DFT results

Formula  Case  Theory  Transition-state interatomic distance of the N–C bond broken in the reaction [Å]  Lower bound on the imaginary vibrational wavenumber of the transition state [cm⁻¹]
Ir(111) clean surface  reaction NMe2* → NMe* + CH3* (ligand's decomposition on a metal; following HNMe2 → NMe2* + H), 1.02 nm² supercell  r2SCAN+rVV10  2.07  770